Simulation summary

We ran N12 on S_O in Ba2FeNbO6 in Fm-3m (substituted fraction x = 1/24) (remark: not the ground state; doubtful: the moment doesn't fit the electron count, so bands are partly filled on this k-mesh) and found that its net spin magnetization integrated over the cell is 19.88 μB and its max. atomic spin moment ms is 3.803 μB.